DFT results

formula & symmetry & system & method & remark & result \\
\hline
tetragonal NiZnYGe₂ & I4̄m2, No. 119 & Hf-for-Y substitution (HfY), 1/5 substitution & optB88-vdW & doubtful: it includes the strain energy of another functional's geometry & substitutional energy 1.91 eV \\
Ga2Al2B3P7 & Cm & - & HSE06 & - & computed maximum gap around the Fermi energy 1.346 eV; computed gap between the highest occupied and lowest unoccupied levels 1.346 eV \\
tetragonal Ga₃In₄Sb₇ & I4̄m2, No. 119 & - & r²SCAN & - & lattice constant a 4.503 Å; c 44.77 Å \\
orthorhombic Al₄GaPAs₄ & Imm2, No. 44 & - & HSE06 & - & volume per atom 22.4 Å³ per atom \\
trigonal RhLi₂O₂F & P3̄m1, No. 164 & neutral missing Li atom (VLi), 54-atom supercell & r²SCAN+rVV10 & - & net spin magnetic moment per cell 1 μB; largest single-site spin moment (m_max) 0.097 μB \\
tetragonal Ga₂Pt₉Ta & P4/mmm, No. 123 & Pb-for-Ga substitution (PbGa), 1/8 substitution & HSE06 & - & density of states within about 0.4 eV of the Fermi energy 0.314 states/eV per atom \\
orthorhombic Cu₃Sr₂O₅ & Cmmm, No. 65 & - & SCAN+rVV10 & - & density of states within about 0.4 eV of the Fermi energy 0.256 states/eV per atom \\
cubic W₃Ge & Pm3̄n, No. 223 & neutral W-on-Ge antisite defect (WGe), 32-atom supercell & PBEsol & - & density of states within about 0.4 eV of the Fermi energy 0.525 states/eV per atom \\